r²SCAN run on cubic Cu [Fm-3m], substitutional-interstitial Ni-H pair (Ni on the Cu site), 108-site cell, d_pair = 1.64 Å, 4 host neighbors in common, CN(H–Cu) = 5 (remark: not checked against measurements) finished: binding energy of the complex (positive if association is favoured) = 0.188 eV